1. amorphous In-Ga-Zn-O (In:Ga:Zn = 3:1:2), O atom (neighbours Zn at 2.02 Å (which has 4 O), In at 2.10 Å (5 O), In at 2.17 Å (5 O), Zn at 2.39 Å (5 O)), defect-free, quenched sample 5, 1 eV broadening, energy scale calibrated to ZnO's measured peak: r2SCAN with a full core hole (remark: such values missed their lab check; a learned potential made the glass) onset of the O K-edge absorption (where the cross-section reaches 0.25 Mb) 530.95 eV, centroid of the O K-edge absorption (over 528 to 548 eV) 538.25 eV, peak energy of the O K-edge absorption (1st of 2 peaks) 532.8 eV, peak energy of the O K-edge absorption (2nd of 2 peaks) 535.0 eV
2. a-GaZnO (Ga:Zn = 1:1), O atom (neighbours Zn at 1.93 Å (which has 4 O), Ga at 1.95 Å (4 O), Zn at 2.07 Å (4 O), Zn at 2.16 Å (4 O)), defect-free, quenched sample 8, 1 eV broadening, energy scale calibrated to ZnO's measured peak: LAK with a full core hole on r2SCAN geometries (remark: such values missed their lab check; a learned potential made the glass) onset of the O K-edge absorption (where the cross-section reaches 0.25 Mb) 532.28 eV, centroid of the O K-edge absorption (over 528 to 548 eV) 538.15 eV, peak energy of the O K-edge absorption (the only peak) 534.7 eV
3. a-GaZnO (Ga:Zn = 1:5), O atom (neighbours Zn at 1.87 Å (which has 3 O), Zn at 1.89 Å (4 O), Zn at 1.89 Å (4 O), Zn at 2.20 Å (5 O); 3.66 Å from the defect) at an O vacancy (charge +2; the missing O was bonded to 4 Zn; nearest metals Zn at 2.3 Å, Zn at 2.4 Å, Zn at 2.6 Å, Zn at 3.3 Å and Zn at 3.4 Å), 1 eV broadening, energy scale calibrated to ZnO's measured peak: r2SCAN with a full core hole (remark: such values missed their lab check; a learned potential made the glass) onset of the O K-edge absorption (where the cross-section reaches 0.25 Mb) 532.02 eV, centroid of the O K-edge absorption (over 528 to 548 eV) 538.81 eV, peak energy of the O K-edge absorption (1st of 4 peaks) 533.9 eV, peak energy of the O K-edge absorption (2nd of 4 peaks) 537.2 eV, peak energy of the O K-edge absorption (3rd of 4 peaks) 541.4 eV, peak energy of the O K-edge absorption (4th of 4 peaks) 545.2 eV
4. amorphous In-Ga-Zn-O (In:Ga:Zn = 3:2:1), O atom (neighbours Ga at 1.96 Å (which has 5 O), In at 2.02 Å (5 O), In at 2.09 Å (6 O)), defect-free, quenched sample 1, 1 eV broadening, energy scale calibrated to ZnO's measured peak: LAK with a full core hole on r2SCAN geometries (remark: such values missed their lab check; a learned potential made the glass) onset of the O K-edge absorption (where the cross-section reaches 0.25 Mb) 531.46 eV, centroid of the O K-edge absorption (over 528 to 548 eV) 538.60 eV, peak energy of the O K-edge absorption (1st of 3 peaks) 533.8 eV, peak energy of the O K-edge absorption (2nd of 3 peaks) 535.1 eV, peak energy of the O K-edge absorption (3rd of 3 peaks) 538.0 eV
5. amorphous InGaZnO$_4$ generated with a cooling rate of 3 K/ps, O atom (neighbours Ga at 1.83 Å (which has 4 O), Zn at 2.11 Å (5 O), In at 2.24 Å (6 O), In at 2.33 Å (6 O)), defect-free, quenched sample 6, 1 eV broadening, energy scale calibrated to ZnO's measured peak: r2SCAN with a full core hole (remark: such values missed their lab check; a learned potential made the glass) onset of the O K-edge absorption (where the cross-section reaches 0.25 Mb) 532.39 eV, centroid of the O K-edge absorption (over 528 to 548 eV) 538.17 eV, peak energy of the O K-edge absorption (1st of 3 peaks) 534.6 eV, peak energy of the O K-edge absorption (2nd of 3 peaks) 537.5 eV, peak energy of the O K-edge absorption (3rd of 3 peaks) 545.4 eV
6. amorphous In-Ga-Zn-O (In:Ga:Zn = 1:4:1), O atom (neighbours Ga at 1.94 Å (which has 4 O), Ga at 1.95 Å (4 O), Ga at 2.06 Å (5 O), Zn at 2.31 Å (5 O)), defect-free, quenched sample 1, 1 eV broadening, energy scale calibrated to ZnO's measured peak: r2SCAN with half a core hole (remark: such values missed their lab check; a learned potential made the glass) onset of the O K-edge absorption (where the cross-section reaches 0.25 Mb) 532.98 eV, centroid of the O K-edge absorption (over 528 to 548 eV) 538.77 eV, peak energy of the O K-edge absorption (the only peak) 534.7 eV
7. amorphous In-Ga-Zn oxide (In:Ga:Zn = 2:1:3), O atom (neighbours Zn at 2.01 Å (which has 4 O), In at 2.19 Å (6 O), In at 2.21 Å (6 O), In at 2.23 Å (6 O)), defect-free, quenched sample 1, 1 eV broadening, energy scale calibrated to ZnO's measured peak: r2SCAN with half a core hole (remark: such values missed their lab check; a learned potential made the glass) onset of the O K-edge absorption (where the cross-section reaches 0.25 Mb) 531.64 eV, centroid of the O K-edge absorption (over 528 to 548 eV) 538.23 eV, peak energy of the O K-edge absorption (1st of 3 peaks) 533.0 eV, peak energy of the O K-edge absorption (2nd of 3 peaks) 535.4 eV, peak energy of the O K-edge absorption (3rd of 3 peaks) 538.5 eV
8. amorphous In-Ga oxide (In:Ga = 1:2), O atom (neighbours Ga at 1.87 Å (which has 4 O), Ga at 1.89 Å (4 O), Ga at 1.93 Å (4 O); 1.67 Å from the defect) at an O vacancy (charge +2; the missing O was bonded to 1 In and 2 Ga; nearest metals Ga at 2.0 Å, Ga at 2.1 Å, In at 2.2 Å, Ga at 3.3 Å and Ga at 3.5 Å), 1 eV broadening, energy scale calibrated to ZnO's measured peak: r2SCAN with a full core hole (remark: such values missed their lab check; a learned potential made the glass) onset of the O K-edge absorption (where the cross-section reaches 0.25 Mb) 533.14 eV, centroid of the O K-edge absorption (over 528 to 548 eV) 538.68 eV, peak energy of the O K-edge absorption (1st of 2 peaks) 535.1 eV, peak energy of the O K-edge absorption (2nd of 2 peaks) 537.4 eV
9. amorphous In-Ga-Zn-O (In:Ga:Zn = 1:3:6), O atom (neighbours Ga at 1.94 Å (which has 4 O), Zn at 2.00 Å (5 O), Zn at 2.03 Å (4 O), In at 2.17 Å (5 O); 2.52 Å from the defect) at an O vacancy (charge +2; the missing O was bonded to 1 In, 1 Ga and 2 Zn; nearest metals Ga at 2.2 Å, Zn at 2.2 Å, Zn at 2.3 Å, In at 2.5 Å and Zn at 2.9 Å), 1 eV broadening, energy scale calibrated to ZnO's measured peak: r2SCAN with a full core hole (remark: such values missed their lab check; a learned potential made the glass) onset of the O K-edge absorption (where the cross-section reaches 0.25 Mb) 532.36 eV, centroid of the O K-edge absorption (over 528 to 548 eV) 538.46 eV, peak energy of the O K-edge absorption (1st of 3 peaks) 533.9 eV, peak energy of the O K-edge absorption (2nd of 3 peaks) 535.2 eV, peak energy of the O K-edge absorption (3rd of 3 peaks) 543.4 eV
10. a-GaZnO (Ga:Zn = 1:2), O atom (of a hydroxyl; neighbours Zn at 2.00 Å (which has 4 O), Zn at 2.05 Å (4 O), Zn at 2.34 Å (5 O); H at 0.981 Å; 0.98 Å from the defect) at interstitial H (charge +1; as a hydroxyl; nearest metals Zn at 2.3 Å, Zn at 2.4 Å, Ga at 2.6 Å, Zn at 2.7 Å and Zn at 3.1 Å), 1 eV broadening, energy scale calibrated to ZnO's measured peak: r2SCAN with half a core hole (remark: such values missed their lab check; a learned potential made the glass; includes a lasting rearrangement of the glass) onset of the O K-edge absorption (where the cross-section reaches 0.25 Mb) 533.62 eV, centroid of the O K-edge absorption (over 528 to 548 eV) 540.06 eV, peak energy of the O K-edge absorption (1st of 2 peaks) 539.9 eV, peak energy of the O K-edge absorption (2nd of 2 peaks) 546.9 eV
11. a-InZnO (In:Zn = 1:2), O atom (of a hydroxyl; neighbours Zn at 2.07 Å (which has 4 O), In at 2.16 Å (5 O), In at 2.20 Å (6 O); H at 0.966 Å; 0.97 Å from the defect) at interstitial H (charge +1; as a hydroxyl; nearest metals Zn at 2.5 Å, Zn at 2.6 Å, In at 2.6 Å, In at 2.6 Å and Zn at 2.8 Å), 1 eV broadening, energy scale calibrated to ZnO's measured peak: LAK with a full core hole on r2SCAN geometries (remark: such values missed their lab check; a learned potential made the glass) onset of the O K-edge absorption (where the cross-section reaches 0.25 Mb) 533.11 eV, centroid of the O K-edge absorption (over 528 to 548 eV) 539.36 eV, peak energy of the O K-edge absorption (1st of 2 peaks) 535.9 eV, peak energy of the O K-edge absorption (2nd of 2 peaks) 538.9 eV
12. amorphous In-Ga oxide (In:Ga = 3:1), O atom (of a hydroxyl; neighbours Ga at 1.94 Å (which has 4 O), In at 2.29 Å (5 O), In at 2.35 Å (6 O); H at 0.978 Å; 0.98 Å from the defect) at interstitial H (charge +1; as a hydroxyl; nearest metals Ga at 2.4 Å, In at 2.6 Å, In at 2.7 Å, In at 3.4 Å and In at 3.6 Å), 1 eV broadening, energy scale calibrated to ZnO's measured peak: r2SCAN with half a core hole (remark: such values missed their lab check; a learned potential made the glass) onset of the O K-edge absorption (where the cross-section reaches 0.25 Mb) 534.58 eV, centroid of the O K-edge absorption (over 528 to 548 eV) 540.01 eV, peak energy of the O K-edge absorption (1st of 3 peaks) 538.2 eV, peak energy of the O K-edge absorption (2nd of 3 peaks) 540.2 eV, peak energy of the O K-edge absorption (3rd of 3 peaks) 543.1 eV
13. amorphous In-Ga-Zn-O (In:Ga:Zn = 1:1:4), O atom (neighbours Zn at 2.00 Å (which has 4 O), Zn at 2.00 Å (5 O), In at 2.08 Å (5 O), Ga at 2.15 Å (5 O)), defect-free, quenched sample 6, 1 eV broadening, energy scale calibrated to ZnO's measured peak: r2SCAN with a full core hole (remark: such values missed their lab check; a learned potential made the glass) onset of the O K-edge absorption (where the cross-section reaches 0.25 Mb) 531.72 eV, centroid of the O K-edge absorption (over 528 to 548 eV) 538.72 eV, peak energy of the O K-edge absorption (1st of 2 peaks) 533.8 eV, peak energy of the O K-edge absorption (2nd of 2 peaks) 540.4 eV
14. amorphous In-Ga-Zn-O (In:Ga:Zn = 2:3:1), random O atom, defect-free: r2SCAN with half a core hole (remark: such values missed their lab check; a learned potential made the glass) onset of the O K-edge absorption (where the cross-section reaches 0.25 Mb, with 1 eV broadening, calibrated to ZnO's measured peak, mean over 64 sites) 532.25 eV, onset of the O K-edge absorption (where the cross-section reaches 0.25 Mb, with 1 eV broadening, calibrated to ZnO's measured peak, lowest of 64 sites) 530.44 eV, onset of the O K-edge absorption (where the cross-section reaches 0.25 Mb, with 1 eV broadening, calibrated to ZnO's measured peak, highest of 64 sites) 533.61 eV, scatter (1σ) of the onset of the O K-edge absorption (over 64 sites) 0.57 eV, onset of the O K-edge absorption (where the cross-section reaches 0.25 Mb, with 1 eV broadening, calibrated to ZnO's measured peak, mean over the 7 sites where it's bonded to 2 Ga and 1 Zn) 532.59 eV, onset of the O K-edge absorption (where the cross-section reaches 0.25 Mb, with 1 eV broadening, calibrated to ZnO's measured peak, mean over the 3 sites where it's bonded to 2 Ga and 2 Zn) 532.85 eV
15. a-InGaO (In:Ga = 2:1), O atom (neighbours In at 2.07 Å (which has 7 O), In at 2.20 Å (6 O), In at 2.22 Å (6 O), In at 2.44 Å (6 O)), defect-free, quenched sample 8, 1 eV broadening, energy scale calibrated to ZnO's measured peak: r2SCAN with half a core hole (remark: such values missed their lab check; a learned potential made the glass) onset of the O K-edge absorption (where the cross-section reaches 0.25 Mb) 530.93 eV, centroid of the O K-edge absorption (over 528 to 548 eV) 538.41 eV, peak energy of the O K-edge absorption (1st of 3 peaks) 532.9 eV, peak energy of the O K-edge absorption (2nd of 3 peaks) 537.1 eV, peak energy of the O K-edge absorption (3rd of 3 peaks) 539.4 eV
16. amorphous In-Ga-Zn oxide (In:Ga:Zn = 2:1:1), O atom (neighbours Zn at 2.06 Å (which has 4 O), In at 2.16 Å (5 O), In at 2.20 Å (6 O), In at 2.22 Å (6 O)), defect-free, quenched sample 7, 1 eV broadening, energy scale calibrated to ZnO's measured peak: r2SCAN with half a core hole (remark: such values missed their lab check; a learned potential made the glass) onset of the O K-edge absorption (where the cross-section reaches 0.25 Mb) 531.07 eV, centroid of the O K-edge absorption (over 528 to 548 eV) 538.34 eV, peak energy of the O K-edge absorption (1st of 3 peaks) 533.6 eV, peak energy of the O K-edge absorption (2nd of 3 peaks) 535.6 eV, peak energy of the O K-edge absorption (3rd of 3 peaks) 538.9 eV
17. amorphous In-Ga-Zn-O (In:Ga:Zn = 5:1:6), O atom (of a hydroxyl; neighbours In at 2.24 Å (which has 6 O), In at 2.28 Å (6 O), In at 2.34 Å (6 O); H at 0.996 Å; 1.0 Å from the defect) at interstitial H (charge +1; as a hydroxyl; nearest metals Zn at 2.4 Å, In at 2.5 Å, In at 2.6 Å, In at 2.7 Å and In at 3.0 Å), 1 eV broadening, energy scale calibrated to ZnO's measured peak: r2SCAN with half a core hole (remark: such values missed their lab check; a learned potential made the glass; the structure isn't a minimum in HSE06) onset of the O K-edge absorption (where the cross-section reaches 0.25 Mb) 533.18 eV, centroid of the O K-edge absorption (over 528 to 548 eV) 539.83 eV, peak energy of the O K-edge absorption (1st of 2 peaks) 535.1 eV, peak energy of the O K-edge absorption (2nd of 2 peaks) 540.4 eV
18. amorphous In-Ga-Zn-O (In:Ga:Zn = 4:1:1), O atom (neighbours Ga at 1.88 Å (which has 4 O), In at 2.20 Å (5 O), In at 2.22 Å (6 O), In at 2.32 Å (6 O)), defect-free, quenched sample 7, 1 eV broadening, energy scale calibrated to ZnO's measured peak: LAK with a full core hole on r2SCAN geometries (remark: such values missed their lab check; a learned potential made the glass) onset of the O K-edge absorption (where the cross-section reaches 0.25 Mb) 532.39 eV, centroid of the O K-edge absorption (over 528 to 548 eV) 538.21 eV, peak energy of the O K-edge absorption (1st of 3 peaks) 534.0 eV, peak energy of the O K-edge absorption (2nd of 3 peaks) 536.0 eV, peak energy of the O K-edge absorption (3rd of 3 peaks) 540.5 eV
19. a-InGaO (In:Ga = 1:5), O atom (of a hydroxyl; neighbours Ga at 1.87 Å (which has 5 O), In at 2.19 Å (5 O); H at 0.978 Å; 0.98 Å from the defect) at interstitial H (charge +1; as a hydroxyl; nearest metals Ga at 2.4 Å, Ga at 2.5 Å, In at 2.7 Å, Ga at 2.8 Å and Ga at 3.0 Å), 1 eV broadening, energy scale calibrated to ZnO's measured peak: r2SCAN with a full core hole (remark: such values missed their lab check; a learned potential made the glass) onset of the O K-edge absorption (where the cross-section reaches 0.25 Mb) 534.05 eV, centroid of the O K-edge absorption (over 528 to 548 eV) 539.32 eV, peak energy of the O K-edge absorption (1st of 2 peaks) 536.6 eV, peak energy of the O K-edge absorption (2nd of 2 peaks) 539.4 eV